transition-state theory on RPBE//r²SCAN+rVV10 predicts that the reaction O-H* + AlCl3 → O-AlCl2* + HCl (first ligand exchange) on m-HfO2(001) surface hydroxylated with 7.6 bridge-bonded OH per nm² (1.06 nm² supercell) (remark: r2SCAN+rVV10 missed its lab check on barriers) has a log k (base 10, s⁻¹) referenced to the adsorbed state, T = 100 °C of 2.0, a log k (base 10, s⁻¹) referenced to the adsorbed state, T = 200 °C of 4.2, a log k (base 10, s⁻¹) referenced to the adsorbed state, T = 300 °C of 5.7 and a log k (base 10, s⁻¹) referenced to the adsorbed state, T = 400 °C of 6.7.

transition-state theory on r²SCAN+rVV10 predicts that the reaction WCl5 → WCl4* + Cl* (dissociative adsorption) on clean tungsten (110) surface (1.13 nm² supercell) (remark: this method missed its lab check on barriers; a barrierless path may exist; a lower path may exist) has a log k (base 10, s⁻¹) referenced to the adsorbed state, T = 100 °C of 8.3, a log k (base 10, s⁻¹) referenced to the adsorbed state, T = 200 °C of 9.2, a log k (base 10, s⁻¹) referenced to the adsorbed state, T = 300 °C of 9.8 and a log k (base 10, s⁻¹) referenced to the adsorbed state, T = 400 °C of 10.2.

transition-state theory on RPBE//r²SCAN+rVV10 predicts that the reaction F* + SiMe3* → SiMe3F (ligand's removal by a reducing agent's fragment; following SiMe3F → SiMe3* + F*; the grafted Si is bonded to one Pt of the surface) on bare Pt(111) (1.07 nm² cell) (remark: not checked against measurements; its electronic state is in doubt) has a log10 of the rate constant in s⁻¹ at 100 °C of 7.0, a log10 of the rate constant in s⁻¹ at 200 °C of 8.3, a log10 of the rate constant in s⁻¹ at 300 °C of 9.2 and a log10 of the rate constant in s⁻¹ at 400 °C of 9.8.

transition-state theory on RPBE//r²SCAN+rVV10 predicts that the reaction F* + SiMe3* → SiMe3F (ligand's removal by a reducing agent's fragment; following SiMe3F → SiMe3* + F*; the grafted Si is bonded to three Cu of the surface) on bare Cu(111) (0.88 nm² cell) (remark: not checked against measurements) has a log10 of the rate constant in s⁻¹ at 100 °C of 5.0, a log10 of the rate constant in s⁻¹ at 200 °C of 6.8, a log10 of the rate constant in s⁻¹ at 300 °C of 7.9 and a log10 of the rate constant in s⁻¹ at 400 °C of 8.7.

transition-state theory on HSE06-D3(BJ)//r²SCAN+rVV10 predicts that the reaction Zn-O-H* + LaCp3 → Zn-O-La(C5H5)2* + CpH (next cycle's ligand exchange; following O-H* + ZnMe2 → O-ZnMe* + CH4 and then O-ZnMe* + H2O → O-Zn(OH)* + CH4; the grafted Zn is bonded to one O and one OH of the surface) on α-cristobalite SiO2(101) with a single-silanol density of 4.9 nm⁻² (cell area 1.63 nm²) (remark: r2SCAN+rVV10 missed its lab check on barriers; other bonds change too; the products lie above the transition state) has a decadic logarithm of the unimolecular rate constant (s⁻¹) for reaction of the adsorbed complex at 100 °C of 8.2, a decadic logarithm of the unimolecular rate constant (s⁻¹) for reaction of the adsorbed complex at 200 °C of 9.3, a decadic logarithm of the unimolecular rate constant (s⁻¹) for reaction of the adsorbed complex at 300 °C of 9.9 and a decadic logarithm of the unimolecular rate constant (s⁻¹) for reaction of the adsorbed complex at 400 °C of 10.4.

transition-state theory on r²SCAN+rVV10 gives the reaction PH2C(CH3)3(g) → PHC(CH3)3* + H* (dissociative adsorption; PHC(CH3)3 goes to the In atom and H to the As atom) at a threefold atom at the trench's edge and the dimer atom that it bears (bare In and bare As) on clean (001) surface of InAs in the β2(2×4) structure (2.96 nm² supercell) (remark: this method missed its lab check on barriers) a log k (base 10, s⁻¹) referenced to the adsorbed state, T = 400 °C of 4.0, a log k (base 10, s⁻¹) referenced to the adsorbed state, T = 550 °C of 5.6 and a log k (base 10, s⁻¹) referenced to the adsorbed state, T = 700 °C of 6.8.

transition-state theory on ωB97M-V//r²SCAN+rVV10 gives the reaction O-H* + Ti(OiPr)4 → O-Ti(OiPr)3* + iPrOH (first ligand exchange) on chlorinated α-Al2O3(0001), with 5.1 terminal Cl and 5.1 bridging OH per nm² (1.37 nm² supercell) (remark: r2SCAN+rVV10 missed its lab check on barriers; a higher saddle may lie on the way; a lower path may exist; the saddle covers only a later part of the step) a common logarithm of the rate constant in s⁻¹ for going from an intermediate over the barrier at 100 °C of -30.0, a common logarithm of the rate constant in s⁻¹ for going from an intermediate over the barrier at 200 °C of -20.9, a common logarithm of the rate constant in s⁻¹ for going from an intermediate over the barrier at 300 °C of -14.9 and a common logarithm of the rate constant in s⁻¹ for going from an intermediate over the barrier at 400 °C of -10.6.

transition-state theory on r²SCAN+rVV10 gives the ligand transfer F* + Htfac → tfac* + HF (tfac = trifluoroacetylacetonate), which hands tfac to a top Zn atom (originally bonded to 4 F and 1 O) on fluorine-passivated wurtzite ZnO(10-10) with 11.9 fluorine atoms per nm² (1.34 nm² supercell) (remark: this method missed its lab check on barriers; a higher saddle may lie on the way; the barrier may be largely the molecule's release from another site; the products lie above the transition state; the surface is metastable, as it has a lower form) a common logarithm of the elementary-step rate constant in s⁻¹ at 150 °C, referenced to the adsorbed state of 6.8, a common logarithm of the elementary-step rate constant in s⁻¹ at 250 °C, referenced to the adsorbed state of 7.8 and a common logarithm of the elementary-step rate constant in s⁻¹ at 350 °C, referenced to the adsorbed state of 8.5.

transition-state theory on ωB97M-V//r²SCAN+rVV10 predicts that the reaction Ge-H* + GaMe3 → Ge-GaMe2* + CH4 (ligand exchange on a hydrogen-ended surface) on Ge(100)-(2×1), with one H on each dimer atom (1.28 nm² cell) (remark: not checked against measurements) has a log k (base 10, s⁻¹) referenced to the adsorbed state, T = 300 °C of 2.0 and a log k (base 10, s⁻¹) referenced to the adsorbed state, T = 400 °C of 3.5.

transition-state theory on HSE06-D3(BJ)//r²SCAN+rVV10 with a CCSD(T) cluster correction predicts that the reaction N-SiI3* + NH3 → N-SiI2(NH2)* + HI (co-reactant's ligand exchange; following N-H* + SiI4 → N-SiI3* + HI; the grafted Si is bonded to one NH of the surface) on β-Si3N4(0001) with respective NH2 and NH surface densities of 6.0 and 6.0 nm⁻² (cell area 1.50 nm²) (remark: r2SCAN+rVV10 missed its lab check on barriers) has a decadic logarithm of the unimolecular rate constant (s⁻¹) for reaction of the adsorbed complex at 300 °C of 8.0 and a decadic logarithm of the unimolecular rate constant (s⁻¹) for reaction of the adsorbed complex at 400 °C of 8.8.

transition-state theory on ωB97M-V//r²SCAN+rVV10 gives the reaction Si-H* + Si2Cl6 → Si-Si(SiCl3)Cl2* + HCl (ligand exchange on a hydrogen-ended surface; SiCl3 = trichlorosilyl) on Si0.5Ge0.5(100)(2×1)-H with all dimer atoms singly H-terminated (1.22 nm² supercell) (remark: not checked against measurements; one random arrangement of the alloy) a log k (base 10, s⁻¹) referenced to the adsorbed state, T = 300 °C of -4.5 and a log k (base 10, s⁻¹) referenced to the adsorbed state, T = 400 °C of -1.8.

transition-state theory on HSE06-D3(BJ)//r²SCAN+rVV10 predicts that the reaction O-Sn(NMe2)3* + O3 → O-Sn(NMe2)2(NMeCH2-OOOH)* (oxidant's insertion; following O-H* + Sn(NMe2)4 → O-Sn(NMe2)3* + HNMe2; the grafted Sn is bonded to one O and one OH of the surface) on hydroxylated rutile SnO2(110), with 4.7 terminal OH and 4.7 bridging OH per nm² (1.29 nm² cell) (remark: not checked against measurements; its electronic state is in doubt; one determinant describes ozone poorly; sensitive to the slab's thickness; the starting surface has a lower form) has a common logarithm of the rate constant in s⁻¹ for going from an intermediate over the barrier at 100 °C of 6.6, a common logarithm of the rate constant in s⁻¹ for going from an intermediate over the barrier at 200 °C of 7.6, a common logarithm of the rate constant in s⁻¹ for going from an intermediate over the barrier at 300 °C of 8.3 and a common logarithm of the rate constant in s⁻¹ for going from an intermediate over the barrier at 400 °C of 8.7.

transition-state theory on HSE06-D3(BJ)//r²SCAN+rVV10 predicts that the reaction As (adatom) + P (top layer) → As (top layer) + P (adatom) (an adatom's exchange into the top layer) on clean (110)-oriented InP surface (1.47 nm² supercell) (remark: not checked against measurements) has a log10 of the rate constant in s⁻¹ at 400 °C of 7.7, a log10 of the rate constant in s⁻¹ at 550 °C of 8.6 and a log10 of the rate constant in s⁻¹ at 700 °C of 9.3.

transition-state theory on rev-vdW-DF2//r²SCAN+rVV10 predicts that the reaction N-H* + AlH3(NEtMe2) → N-AlH2(NEtMe2)* + H2 (first ligand exchange) on NH2/H-terminated AlN(10-10) (one NH2 per surface Al, one H per surface N) (cell area 0.93 nm²) (remark: r2SCAN+rVV10 missed its lab check on barriers; a higher saddle may lie on the way) has a decadic logarithm of the unimolecular rate constant (s⁻¹) for reaction of the adsorbed complex at 100 °C of 2.9, a decadic logarithm of the unimolecular rate constant (s⁻¹) for reaction of the adsorbed complex at 200 °C of 5.0, a decadic logarithm of the unimolecular rate constant (s⁻¹) for reaction of the adsorbed complex at 300 °C of 6.4 and a decadic logarithm of the unimolecular rate constant (s⁻¹) for reaction of the adsorbed complex at 400 °C of 7.3.

transition-state theory on rev-vdW-DF2//r²SCAN+rVV10 predicts that the etch step *OH + *OH → *O + H2O(g) (H2O forming from OH and a neighbouring OH; once the site has reacted with 2 HF) on clean m-WO3(001) (1.08 nm² supercell) (remark: not checked against measurements; the initial surface may have a lower form; the products lie above the transition state) has a log10 of the rate constant for crossing the barrier (in s⁻¹) at 25 °C of 0.8, a log10 of the rate constant for crossing the barrier (in s⁻¹) at 250 °C of 6.1 and a log10 of the rate constant for crossing the barrier (in s⁻¹) at 600 °C of 8.9.

transition-state theory on RPBE//r²SCAN+rVV10 gives the reaction F* + H* → HF(g) (recombinative desorption) at neighbouring atoms of two dimers in one row (Ge-F and Sn-H) on otherwise adsorbate-free Ge(001)-(2×1) (2.56 nm² supercell) (remark: r2SCAN+rVV10 missed its lab check on barriers) a log10 of the rate constant in s⁻¹ at 300 °C of 2.7, a log10 of the rate constant in s⁻¹ at 400 °C of 4.2 and a log10 of the rate constant in s⁻¹ at 500 °C of 5.3.